Calculated properties

| Crystal | Space group | Case | Method | Remark | Result |
|---|---|---|---|---|---|
| gas-phase dissociative electron attachment e⁻ + La(OMe)2 → La(OMe) + OCH3⁻ | - | - | B2GP-PLYP-D3(BJ)//ωB97X-D3(BJ) | not checked against measurements | thermochemical threshold Eth(0 K) 3.15 eV |
| elementary step SiH3I* → SiH2I* + H* at the Ni/Si-terminated (111) surface of NiSi | - | - | optB88-vdW//rev-vdW-DF2 | not checked against measurements | reaction energy at infinite separation of the adsorbed species -1.25 eV |
| Ir | Fm-3m | Co dissolved | optB86b-vdW on r2SCAN geometries | the same calculation in r2SCAN missed its lab check on differences between solutes | equilibrium vacancy-mechanism diffusion activation energy Q, measured from its lowest-energy site 4.08 eV |
| gas-phase dissociative ionization e⁻ + AlH2(NMe3) → AlH(NMe3)⁺ + H + 2 e⁻ | - | - | CCSD(T)//ωB97X-D3(BJ) | not checked against measurements | thermochemical threshold Eth(0 K) 8.79 eV |